Computed values

We ran SevenNet-l3i5 (machine-learned potential) on In2Ga2Al3P7 (I-4m2) and found that its incompressibility is 70 GPa.
We ran MACE-MPA-0 (machine-learned potential) on Ge3Si3N8 (R3) and found that its incompressibility is 215 GPa.
When ZnBa2SeO6 (Fm-3m) is calculated with MACE-MPA-0 (machine-learned potential), the incompressibility is 106 GPa.
When ordered Ta0.5Nb0.5N (P-6m2) is calculated with PET-OMat-S (machine-learned potential), the incompressibility is 329 GPa.
We ran PBEsol on cubic perovskite BaNbO3 (Pm-3m) and found that its incompressibility is 186 GPa.
When CuFe2CrTi4 (R3m) is calculated with SevenNet-0 (machine-learned potential), the incompressibility is 156 GPa.
In the lab, MgO (Fm-3m) shows a bulk modulus of 160 GPa (cubic). When MgO (Fm-3m) is calculated with PBEsol, the incompressibility is 161 GPa.
As measured, Cu (Fm-3m) has a bulk modulus of 140 GPa (cold-drawn). We ran SevenNet-0 (machine-learned potential) on fcc copper and found that its incompressibility is 143 GPa.